DFT results

clean Ir(111) surface, surface Ir atom (bonded to 9 Ir, and to F of the adsorbate; level with the adsorbate-free surface's top heavy atom; one of 2 alike) beside intact adsorbed TiF4, coverage 0.98 per nm²; r2SCAN+rVV10; smallest bonded Ir–Ir distance: 2.67 Å; maximum Ir–Ir bond length: 2.79 Å; r(Ir_surf–F_ads): 2.12 Å